First-principles data

formula & symmetry & functional & lattice constant a [Å] & lattice constant c [Å] \\
\hline
ordered HfS0.5Se1.5 & #156 & r2SCAN+D3(BJ) & 3.713 & 12.23 \\